Computed values

Calculations on a Ga atom (neighbours O at 1.86, 1.93, 1.94 and 2.10 Å; H at 1.74 Å; nearest metal Zn at 3.14 Å; 1.74 Å from the defect) at interstitial H (charge -1; as H on metal; nearest metals Ga at 1.7 Å, Zn at 1.8 Å, Zn at 2.1 Å, Zn at 3.3 Å and Ga at 3.7 Å) in amorphous InGaZnO4 of low density (5.53 g/cm³) with r²SCAN ΔSCF (remark: not checked against measurements; a learned potential made the glass; usually not the lowest form at this charge; includes a lasting rearrangement of the glass; without the cell's charged background, about 0.2 eV higher per unit of positive charge) yield a Ga 2p core-level shift (CLS) from the mean Ga binding energy in the pristine film of -0.19 eV.